- FeCoLa2Sr2O8 [Cmmm, No. 65]: DFT (r2SCAN) volume 13.1 Å³ per atom